Computed values

crystal	symmetry	theory	result
trigonal lithium barium orthophosphate	P31c, No. 159	r²SCAN	NN P–O separation 1.54 angstrom; NN Li–O separation 1.89 angstrom; NN Ba–O separation 2.77 angstrom
tetragonal ordered HgTe0.75S0.25	P-4m2, No. 115	r²SCAN+rVV10	NN Hg–S separation 2.61 angstrom; NN Hg–Te separation 2.81 angstrom
cubic samarium(III) nitride	Fm-3m, No. 225	r²SCAN	NN Sm–N separation 2.53 angstrom
monoclinic Ag5AuF4	Cm, No. 8	r²SCAN	NN Ag–F separation 2.28 angstrom; NN Au–F separation 2.34 angstrom
monoclinic lithium cobalt(II) phosphate	C2/c, No. 15	r²SCAN+U	NN P–O separation 1.52 angstrom; NN Li–O separation 1.95 angstrom; NN Co–O separation 2.04 angstrom
BaCa2Ti2O7	I4/mmm	r²SCAN	NN Ti–O separation 1.89 angstrom; NN Ca–O separation 2.24 angstrom; NN Ba–O separation 2.77 angstrom
SrCo(PO4)2	C2/m	r²SCAN+U	NN P–O separation 1.51 angstrom; NN Co–O separation 1.81 angstrom; NN Sr–O separation 2.58 angstrom
tetragonal BaAgSF	P4/nmm, No. 129	r²SCAN	NN Ba–F separation 2.63 angstrom; NN Ag–S separation 2.69 angstrom
hexagonal La3WO6(BO3)	P6_3, No. 173	r²SCAN	NN B–O separation 1.38 angstrom; NN W–O separation 1.89 angstrom; NN La–O separation 2.40 angstrom
rhombohedral manganese metatitanate	R3c, No. 161	r²SCAN+U	NN Ti–O separation 1.87 angstrom; NN Mn–O separation 2.12 angstrom
orthorhombic chromium antimony trisulfide	Pnma, No. 62	r²SCAN+rVV10	NN Cr–S separation 2.37 angstrom; NN Sb–S separation 2.52 angstrom
tetragonal ordered SrZr0.5Ti0.5O3	I4/m, No. 87	r²SCAN	NN Ti–O separation 1.96 angstrom; NN Zr–O separation 2.08 angstrom; NN Sr–O separation 2.62 angstrom